Computed values

PBE gives Ca$_{2}$ZrSnO$_{6}$ (calcium zirconium tin oxide) (space group P4/mmm) a lowest optical phonon at the zone centre (negative if imaginary) of -147.2 cm⁻¹.

r2SCAN predicts that Li$_{2}$HOI (space group Pnma) has a lowest optical phonon at the zone centre (negative if imaginary) of 30.10 cm⁻¹.

As measured, PbCO3 (Pnma) has a refractive index of 2.08 (cerussite, at 589 nm, single listed value). PBEsol predicts that cerussite (PbCO3) (space group Pnma) has a lowest optical phonon at the zone centre (negative if imaginary) of 28.85 cm⁻¹, a mean electronic relative permittivity of 4.201 and a long-wavelength refractive index (mean over directions) of 2.050.

PET-MAD-S 1.6 (machine-learned potential) gives RuSi (space group P213) (on the lattice of CoSi) a lowest optical phonon at the zone centre (negative if imaginary) of 210.1 cm⁻¹.

Experimentally, unstrained MgCl2 (chloromagnesite) has a refractive index of 1.675 (at 589 nm, anisotropic crystal). PBE predicts that MgCl$_{2}$ (magnesium chloride) (space group P4$_{2}$/mnm) (under biaxial strain of +2% in the (001) plane, other dimensions fixed) has a lowest optical phonon at the zone centre (negative if imaginary) of 42.09 cm⁻¹, a mean electronic relative permittivity of 2.926, a long-wavelength refractive index (mean over directions) of 1.710 and a birefringence (extraordinary less ordinary index) of 0.012.

PBE predicts that Sc$_{3}$In$_{2}$N$_{5}$ (scandium indium nitride) (space group R$\bar{3}$m) (biaxial ε$_{∥}$ = -1.5%, (0001) plane) has a lowest optical phonon at the zone centre (negative if imaginary) of 81.84 cm⁻¹.

PBEsol predicts that a sheet of BiSbTe3 (-1.5% biaxial strain in its plane) has a lowest optical phonon at the zone centre (negative if imaginary) of 43.00 cm⁻¹.

PET-OMAD-S (machine-learned potential) gives the Ca-La compound Ca$_{2}$La (space group Fd$\bar{3}$m) a lowest optical phonon at the zone centre (negative if imaginary) of 41.48 cm⁻¹.

PET-OMAD-S (machine-learned potential) predicts that TaVSe$_{5}$ (tantalum vanadium selenide) (space group Pm) (remark: doubtful: it relaxed to a cell whose proportions differ from the given one's by over 8%) has a lowest optical phonon at the zone centre (negative if imaginary) of 25.35 cm⁻¹.

PBEsol+D3 predicts that Hg$_{2}$SSe (space group P$\bar{4}$m2) (biaxial ε$_{∥}$ = +1%, (001) plane) has a lowest optical phonon at the zone centre (negative if imaginary) of 22.36 cm⁻¹.

SevenNet-0 (machine-learned potential) gives InAl$_{3}$O$_{6}$ (indium aluminum oxide) (space group Cm) a lowest optical phonon at the zone centre (negative if imaginary) of 116.1 cm⁻¹.

PBE gives tetragonal GeO$_{2}$ a lowest optical phonon at the zone centre (negative if imaginary) of 151.5 cm⁻¹.

r2SCAN gives InGaTe$_{2}$ (indium gallium telluride) (space group I4/mcm) a lowest optical phonon at the zone centre (negative if imaginary) of -49.38 cm⁻¹.

PET-MAD-S 1.6+D3(BJ) (machine-learned potential) gives O3-ScNaO$_{2}$ a lowest optical phonon at the zone centre (negative if imaginary) of 183.1 cm⁻¹.

LDA predicts that SiGe3 (space group P-6m2) (+2% uniaxial strain along [1-100]) has a lowest optical phonon at the zone centre (negative if imaginary) of 52.35 cm⁻¹.

PET-OMat-S (machine-learned potential) gives BeCdSSe (space group R3m) a lowest optical phonon at the zone centre (negative if imaginary) of 83.49 cm⁻¹.